First-principles data

## Bi$_2$Sb$_2$SeS$_3$Te$_2$, freestanding sheet
WC results
calculated band gap: 1.05 eV

## indium phosphide, (110) surface slab, ≈8 Å thick, P → N substitution at the outermost P sites
PBE+D3 results
CBM depth below vacuum: 4.59 eV